compound  symmetry  case  functional  remark  result
cubic Na₂AuSn  F4̄3m  neutral gold vacancy, 32-atom cell  DFT-r2SCAN  -  DOS near EF (about ±0.4 eV) 0.354 states/eV per atom
orthorhombic TiRuO₄  Cmmm  -  optB86b-vdW  -  DOS near EF (about ±0.4 eV) 0.569 states/eV per atom; spin polarisation near the Fermi level -31.52 %; maximum local spin moment 0.811 Bohr magnetons
BaPtSb  P-6m2  -  DFT-r2SCAN  -  DOS near EF (about ±0.4 eV) 0.610 states/eV per atom
tetragonal MgAg₃  I4/mmm  substitutional cadmium on the magnesium site, 1 in 8  DFT-PBEsol  -  DOS near EF (about ±0.4 eV) 0.282 states/eV per atom
Au5As  R32  -  LAK  -  DOS near EF (about ±0.4 eV) 0.304 states/eV per atom
trigonal Sn₂GeSi  P3m1  neutral interstitial lithium, 36-atom cell  DFT-PBE  -  DOS near EF (about ±0.4 eV) 0.291 states/eV per atom
orthorhombic BaPd₂SbBi  Pmm2  neutral barium vacancy (next to 6 Bi, 9 Pd and 3 Sb), 30-atom cell  DFT-PBE  -  DOS near EF (about ±0.4 eV) 0.550 states/eV per atom
tetragonal SrCaCu₂O₄  P4/mmm  neutral oxygen vacancy, 32-atom cell  PBE+D3(BJ)  -  DOS near EF (about ±0.4 eV) 0.175 states/eV per atom
Pt2CdZn  P4/mmm  In substituting for Cd, 1 in 8  DFT-PBEsol  -  DOS near EF (about ±0.4 eV) 0.229 states/eV per atom
A15 Nb₃Ge  Pm3̄n  neutral niobium vacancy, 32-atom cell  DFT-r2SCAN  doubtful  DOS near EF (about ±0.4 eV) 0.874 states/eV per atom
hexagonal MgAl₇  P6̄m2  -  DFT (LDA)  -  DOS near EF (about ±0.4 eV) 0.402 states/eV per atom
TiWCN  P3m1  -  LDA (VWN)  -  DOS near EF (about ±0.4 eV) 0.509 states/eV per atom; maximum local spin moment 0.000 Bohr magnetons